Calculated properties

Compound  Symmetry  Case  Functional  Remark  Result
tetragonal Ru2Al3  #139  randomly distributed substitutional Ru on Al sites, 3.0 defects per 100 lattice sites, i.e. 5% of the Al sublattice  PBEsol  -  typical distance from Ru to the nearest Ru 2.99 Å; typical distance from Ru to the nearest Al 2.51 Å; typical distance from Al to the nearest Al 2.70 Å
non-crystalline InGaZnO4  -  O atom (bonded to 1 In and 2 Zn; 3.90 Å from the defect) at interstitial H (charge +1; as a hydroxyl; nearest metals Zn at 2.3 Å, Zn at 2.6 Å, Zn at 2.6 Å, Zn at 2.7 Å and Ga at 2.8 Å)  r²SCAN  such values missed their lab check; a learned potential made the glass; the sign means little, as η is near 1  quadrupole coupling C_Q of ¹⁷O 4.67 MHz; field-gradient asymmetry η 0.94
free pair of neutral krypton and lead atoms  -  lowest state found, E(AB) − E(A) − E(B)  scalar-relativistic ωB97M-V  not checked against measurements; lacks spin-orbit coupling, which matters here  interaction energy (1.1 Å apart) 177.3 eV; interaction energy (1.2 Å apart) 119.0 eV; interaction energy (1.3 Å apart) 81.37 eV; interaction energy (1.4 Å apart) 56.32 eV; interaction energy (1.5 Å apart) 39.27 eV; interaction energy (1.6 Å apart) 27.50 eV
CH2 adsorbed on the CH3-precovered Al-terminated RuAl(100) surface (7.4 CH3/nm²)  -  1.07 nm² surface supercell  rev-vdW-DF2  this method missed its lab check on clean surfaces  formation energy (against CH4(g) and H2(g)) 1.76 eV; change in adsorption energy from the clean surface (positive if weaker) 0.68 eV